{"formula": "ordered Si₀.₅Ge₀.₂₅Sn₀.₂₅", "sg": "P-4m2", "case": "-1% biaxial strain in the (001) plane", "xc": "r2SCAN meta-GGA", "out-of-plane strain ε⊥ for the (001) orientation [%]": 0.744}
{"formula": "antiperovskite MgCNi₃", "xc": "DFT (PBEsol)", "a [Å]": 3.774, "density ρ [g/cm³]": 6.563, "average nearest-neighbor distance [Å]": 2.043, "experiment": "a = 3.811 Å (cubic antiperovskite)"}
{"formula": "anatase HfO₂", "xc": "DFT (PBEsol)", "remark": "doubtful", "B0 [GPa]": 197, "experiment": "HfO2 (PbCl2 type, Pnma): bulk modulus 340 GPa"}
{"formula": "SrRh₂Ge₂", "sg": "I4/mmm", "xc": "r2SCAN meta-GGA", "V/N [Å³ per atom]": 19}
{"formula": "Ti₂NbC₂N", "sg": "I4mm", "xc": "r2SCAN meta-GGA", "in-plane ρλ product [10⁻¹⁶ Ω m²]": 8.461, "c-axis resistivity–mean free path product [10⁻¹⁶ Ω m²]": 11.38, "Poisson's ratio (Voigt–Reuss–Hill average)": 0.209, "speed of sound (longitudinal, polycrystalline) [km s⁻¹]": 9.655, "polycrystalline shear wave velocity [km s⁻¹]": 5.856, "θD^el [K]": 884.2}
{"formula": "B2NP", "sg": "P-4m2", "case": "+1.5% uniaxial strain along [001]", "xc": "GW (G0W0 from LDA)", "theoretical band-gap energy [eV]": 1.7}
{"formula": "zinc-blende GaAs", "case": "at 6 GPa", "xc": "DFT (PBE)", "CBM effective mass [m₀]": 0.04, "experiment": "GaAs (F-43m) at ambient pressure: electron mass 0.067 m_e (bulk)"}
{"formula": "TiCoAg₂", "sg": "P4mm", "xc": "DFT (PBEsol)", "formation energy [eV per atom]": 0.0}